DFT results

At the PET-OMAD-S (machine-learned potential) level, ordered Hf₀.₅Ti₀.₅O₂ in C2/m (+1.6% biaxial strain in the (001) plane, other dimensions held) shows a ΔE vs. the undeformed cell of 8.090 meV/atom and an average in-plane stress (tensile positive) of 6.275 GPa.